1. O vacancy in the vicinity of the a-InGaZnO4/a-HfO2 interface, distance to interface 1 = 6.3 Å, in a-InGaZnO4, nearest neighbors 2 × Ga, 1 × In: TASK (remark: one site in one model; the glass itself may hold the carrier; a nearby site is lower; a lower state of another sort isn't counted; includes a wider rearrangement of the stack; not converged with the cell's size; a lower structure may be missing; the same calculation in HSE06 missed its lab check) (+2/0) charge transition level above the VBM of amorphous InGaZnO4 1.58 eV
2. missing O atom with H added, near the boundary of amorphous SiO2 on amorphous InGaZnO4, 2.2 Å deep in a-InGaZnO4, measured from interface 1: TASK (remark: one site in one model; the glass itself may hold the carrier; the passivant doesn't stay bonded at the defect; includes a wider rearrangement of the stack; its depth differs with its charge; the same calculation in HSE06 missed its lab check) (+3/+1) charge transition level above the VBM of amorphous InGaZnO4 1.87 eV
3. N on O's site near the interface of amorphous Al2O3 on amorphous InGaZnO4, 2.7 Å into the amorphous InGaZnO4 from interface 2: DFT-HSE06 (remark: one site in one model; a metastable level; the glass itself may hold the carrier; includes a wider rearrangement of the stack; this method missed its lab check) (+2/+1) charge transition level above the VBM of amorphous InGaZnO4 2.10 eV